Calculations on orthorhombic Cu2HgSiSe2Te2 (space group Fmm2) with PET-OMat-S (machine-learned potential) yield a formation energy of -0.19 eV per atom.

With AM05, we obtain for a neutral Al monovacancy (VAl) (10-fold site) in hexagonal SrNi2Al9 (space group P6/mmm) (pure-element reservoirs, 24-atom supercell) (remark: doubtful: it includes the strain energy of another functional's geometry) a formation energy of 1.28 eV.

Calculations on trigonal Hf2VCN2 (space group P3m1) with SG4 yield a density of states within about 0.2 eV of the Fermi level of 0.382 states/eV per atom.

With SevenNet-l3i5 (machine-learned potential), we obtain for the (100) surface of MgCd4O5 (space group I-4) (7.8 Å film) a surface energy of 1.35 J/m².

With r2SCAN+SOC, we obtain for Pd3Al (space group I4/mcm) a density of states within about 0.2 eV of the Fermi level of 0.469 states/eV per atom.

With DFT-PBEsol, we obtain for a neutral Au-on-Ni antisite (AuNi) in tetragonal Ca2NiAuN (space group P4/mmm) (pure-element reservoirs, 30-atom supercell) a formation energy of 1.06 eV.

With DFT (r2SCAN), we obtain for an Ag atom occupying an Ir lattice site (AgIr) in tetragonal ScIr2In (space group P4/mmm) (1 of 16 replaced) a density of states within about 0.4 eV of the Fermi level of 0.278 states/eV per atom.

With GAM, we obtain for the (110) surface of Rh3Co7 (space group Amm2) (7.8 Å film) a density of states within about 0.2 eV of the Fermi level of 1.046 states/eV per atom, a spin polarisation near the Fermi level of -68.59 % and a largest spin moment on one atom of 2.031 μB.

Calculations on monoclinic La6P5S (space group C2/m) with hybrid DFT (HSE06) yield a calculated band gap of 0.00 eV.

With rSCAN, we obtain for hexagonal TiTaGe (space group P-62m) (remark: doubtful: it includes the strain energy of another functional's geometry) a formation energy of -0.52 eV per atom.

With DFT (LDA), we obtain for trigonal Fe2Co3Ge (space group P-3m1) (remark: doubtful: it includes the strain energy of another functional's geometry) a formation energy of -0.09 eV per atom.

With mTASK, we obtain for tetragonal TaVPt6 (space group P4/mmm) a density of states within about 0.4 eV of the Fermi level of 0.506 states/eV per atom, a spin polarisation near the Fermi level of 65.80 % and a largest spin moment on one atom of 2.383 μB.

With DFT (r2SCAN), we obtain for monoclinic Sr6Hg4Sn3Ge (space group C2) a density of states within about 0.4 eV of the Fermi level of 0.491 states/eV per atom.

With hybrid DFT (HSE06), we obtain for the (010) surface of Sr2HfTe4 (space group Pbam) (6.6 Å film) a surface energy of 0.48 J/m².

With DFT-PBEsol, we obtain for a neutral Sb monovacancy (VSb) (8-fold site) in tetragonal RbMg4Sb3 (space group P4/mmm) (supercell size: 32 atoms) a mean outward shift of the defect site's first shell of neighbours of -0.148 Å and a largest shift of a host atom of 0.163 Å.

With HSE06+D3, we obtain for trigonal GaAlSeS (space group P3m1) a volume of 23.6 Å³ per atom.